When the point defect $\mathrm{Ru_{i}}$ in alpha-Al$_{2}$O$_{3}$ (μ$_{tot}$(q = 0) = 2 μB, μ$_{tot}$(q = -1) = 1 μB) is calculated with DD-r2SCAN (remark: the spin is unsure; a lower electronic state was found; one charge is never the lowest (negative U); from an extrapolated curve; such values missed their lab check), the reorganization energy in charge state -1, from the optimized geometry of charge state 0 is 3.37 eV.
When a $\mathrm{Cl_{C}}$-$\mathrm{V_{C}}$ pair in 4H-SiC (C(h)–C(h) pair, M = 1 μB (q = +2), M = 0 μB (q = +1), metastable at q = +2) is calculated with HISS (remark: such values missed their lab check), the reorganization energy in charge state +2, from the optimized geometry of charge state +1 is 0.57 eV, the Huang–Rhys factor on the q = +2 potential energy surface, starting from the q = +1 structure is 12, the ħΩ (charge +2, +2/+1 configuration coordinate) is 41 meV, the reorganization energy in charge state +1, from the optimized geometry of charge state +2 is 0.60 eV, the Huang–Rhys factor on the q = +1 potential energy surface, starting from the q = +2 structure is 12 and the ħΩ (charge +1, +2/+1 configuration coordinate) is 46 meV.
When the point defect $\mathrm{Fe_{i}}$ in diamond cubic Si (No. 227) (μ$_{tot}$(q = +1) = 3 μB, μ$_{tot}$(q = 0) = 2 μB) is calculated with HSE06 (remark: this level is far from its measurements; such values missed their lab check), the reorganization energy in charge state +1, from the optimized geometry of charge state 0 is 0.10 eV, the Huang–Rhys factor on the q = +1 potential energy surface, starting from the q = 0 structure is 3.9, the ħΩ (charge +1, +1/0 configuration coordinate) is 26 meV, the reorganization energy in charge state 0, from the optimized geometry of charge state +1 is 0.10 eV, the Huang–Rhys factor on the q = 0 potential energy surface, starting from the q = +1 structure is 3.7 and the ħΩ (charge 0, +1/0 configuration coordinate) is 27 meV.
We ran r²SCAN on the point defect $\mathrm{S_{O}}$ in c-In$_{2}$O$_{3}$ (M$_{tot}$ = 0 μ_B at q = +4, M$_{tot}$ = 1 μ_B at q = +3, metastable state at q = +4) (remark: the same atoms are lower as another defect; one charge is never the lowest (negative U); one charge would lose its carrier to a band; from an extrapolated curve; such values missed their lab check) and found that its reorganization energy in charge state +4, from the optimized geometry of charge state +3 is 3.00 eV and its reorganization energy in charge state +3, from the optimized geometry of charge state +4 is 2.87 eV.
When a vacancy of O in hexagonal La2O3 (P-3m1) (on the O site with 6 La neighbours at a mean 2.73 Å, net spin 1 μB at charge +1 and 0 μB at charge 0) is calculated with HSE06 (remark: such values missed their lab check), the reorganization energy in charge state +1, from the optimized geometry of charge state 0 is 0.65 eV, the Huang–Rhys factor on the q = +1 potential energy surface, starting from the q = 0 structure is 18, the ħΩ (charge +1, +1/0 configuration coordinate) is 25 meV, the reorganization energy in charge state 0, from the optimized geometry of charge state +1 is 0.64 eV, the Huang–Rhys factor on the q = 0 potential energy surface, starting from the q = +1 structure is 18 and the ħΩ (charge 0, +1/0 configuration coordinate) is 25 meV.
When the point defect $\mathrm{Ag_{Ga}}$ in monoclinic ZnGaInO$_{4}$ (No. 10) (cation-ordered structure, total magnetic moment 0 μB for q = 0 and 1 μB for q = -1) is calculated with HSE06 (remark: such values missed their lab check), the reorganization energy in charge state 0, from the optimized geometry of charge state -1 is 0.89 eV, the Huang–Rhys factor on the q = 0 potential energy surface, starting from the q = -1 structure is 18, the ħΩ (charge 0, 0/-1 configuration coordinate) is 44 meV, the reorganization energy in charge state -1, from the optimized geometry of charge state 0 is 0.98 eV, the Huang–Rhys factor on the q = -1 potential energy surface, starting from the q = 0 structure is 21 and the ħΩ (charge -1, 0/-1 configuration coordinate) is 41 meV.
When Au on In's site in zinc-blende InP (F-43m) (net spin 1 μB at charge -1 and 0 μB at charge -2) is calculated with HISS (remark: such values missed their lab check), the reorganization energy in charge state -1, from the optimized geometry of charge state -2 is 0.16 eV, the Huang–Rhys factor on the q = -1 potential energy surface, starting from the q = -2 structure is 11, the ħΩ (charge -1, -1/-2 configuration coordinate) is 13 meV, the reorganization energy in charge state -2, from the optimized geometry of charge state -1 is 0.16 eV, the Huang–Rhys factor on the q = -2 potential energy surface, starting from the q = -1 structure is 11 and the ħΩ (charge -2, -1/-2 configuration coordinate) is 13 meV.
When the point defect $\mathrm{Fe_{i}}$ in quartz (SiO$_{2}$) (No. 154) (M$_{tot}$ = 3 μ_B at q = +1, M$_{tot}$ = 4 μ_B at q = 0, metastable state at q = 0) is calculated with DD-r2SCAN (remark: such values missed their lab check), the reorganization energy in charge state +1, from the optimized geometry of charge state 0 is 2.95 eV, the Huang–Rhys factor on the q = +1 potential energy surface, starting from the q = 0 structure is 73, the ħΩ (charge +1, +1/0 configuration coordinate) is 37 meV, the ħΩ (charge 0, +1/0 configuration coordinate) is 30 meV and the spectral width of the emission at T = 0 K (h⁺ capture, initial q = 0) is 0.67 eV.
We ran HISS on the point defect $\mathrm{Te_{O}}$ in baddeleyite-type HfO$_{2}$ (on O bonded to 4 Hf at 2.20 Å on average, magnetization 1 μB per cell at charge +5 and 0 μB per cell at charge +4, not the lowest-energy form at charge +5) (remark: it has rearranged away from the named sites; one charge is never the lowest (negative U); an unsure charge correction; such values missed their lab check) and found that its reorganization energy in charge state +5, from the optimized geometry of charge state +4 is 1.01 eV, its Huang–Rhys factor on the q = +5 potential energy surface, starting from the q = +4 structure is 35, its ħΩ (charge +5, +5/+4 configuration coordinate) is 23 meV, its reorganization energy in charge state +4, from the optimized geometry of charge state +5 is 1.25 eV, its Huang–Rhys factor on the q = +4 potential energy surface, starting from the q = +5 structure is 43 and its ħΩ (charge +4, +5/+4 configuration coordinate) is 24 meV.
When the point defect $\mathrm{Ru_{Al}}$ in w-AlN (μ$_{tot}$(q = -1) = 2 μB, μ$_{tot}$(q = -2) = 3 μB) is calculated with HISS (remark: the spin is unsure; a lower electronic state was found; such values missed their lab check), the reorganization energy in charge state -1, from the optimized geometry of charge state -2 is 1.08 eV, the Huang–Rhys factor on the q = -1 potential energy surface, starting from the q = -2 structure is 46, the ħΩ (charge -1, -1/-2 configuration coordinate) is 20 meV, the reorganization energy in charge state -2, from the optimized geometry of charge state -1 is 1.12 eV, the Huang–Rhys factor on the q = -2 potential energy surface, starting from the q = -1 structure is 47 and the ħΩ (charge -2, -1/-2 configuration coordinate) is 20 meV.
When interstitial H in beta-Si3N4 (P63/m) (net spin 1 μB at charge 0 and 0 μB at charge -1, in a metastable form at charge -1) is calculated with DD-r2SCAN (remark: one charge is never the lowest (negative U); such values missed their lab check), the reorganization energy in charge state 0, from the optimized geometry of charge state -1 is 2.26 eV and the reorganization energy in charge state -1, from the optimized geometry of charge state 0 is 1.60 eV.
We ran r²SCAN on a $\mathrm{Ga_{Si}}$-$\mathrm{V_{Si}}$ pair in zinc-blende Si$_{0.5}$Ge$_{0.5}$ (ordered compound, not a random alloy, M$_{tot}$(q = 0) = 1 μB, M$_{tot}$(q = -1) = 0 μB) (remark: the same atoms are lower as another defect; the spin is unsure; may be a broken-symmetry spin state; such values missed their lab check) and found that its reorganization energy in charge state 0, from the optimized geometry of charge state -1 is 0.03 eV, its Huang–Rhys factor on the q = 0 potential energy surface, starting from the q = -1 structure is 3.0, its ħΩ (charge 0, 0/-1 configuration coordinate) is 10 meV, its reorganization energy in charge state -1, from the optimized geometry of charge state 0 is 0.03 eV, its Huang–Rhys factor on the q = -1 potential energy surface, starting from the q = 0 structure is 3.4 and its ħΩ (charge -1, 0/-1 configuration coordinate) is 10 meV.
When the point defect $\mathrm{Sb_{N}}$ in wurtzite GaN (μ$_{tot}$(q = +2) = 2 μB, μ$_{tot}$(q = +1) = 1 μB) is calculated with HSE06 (remark: the spin is unsure; such values missed their lab check), the reorganization energy in charge state +2, from the optimized geometry of charge state +1 is 0.46 eV, the Huang–Rhys factor on the q = +2 potential energy surface, starting from the q = +1 structure is 13, the ħΩ (charge +2, +2/+1 configuration coordinate) is 28 meV, the reorganization energy in charge state +1, from the optimized geometry of charge state +2 is 0.52 eV, the Huang–Rhys factor on the q = +1 potential energy surface, starting from the q = +2 structure is 14 and the ħΩ (charge +1, +2/+1 configuration coordinate) is 31 meV.
When a $\mathrm{V_{O}}$-$\mathrm{V_{O}}$ pair in zincite (ZnO) (μ$_{tot}$(q = +1) = 1 μB, μ$_{tot}$(q = 0) = 0 μB) is calculated with HISS (remark: one charge is never the lowest (negative U); the pair isn't bound at some charges; such values missed their lab check), the reorganization energy in charge state +1, from the optimized geometry of charge state 0 is 1.05 eV, the Huang–Rhys factor on the q = +1 potential energy surface, starting from the q = 0 structure is 57, the ħΩ (charge +1, +1/0 configuration coordinate) is 15 meV, the reorganization energy in charge state 0, from the optimized geometry of charge state +1 is 1.13 eV, the Huang–Rhys factor on the q = 0 potential energy surface, starting from the q = +1 structure is 51 and the ħΩ (charge 0, +1/0 configuration coordinate) is 19 meV.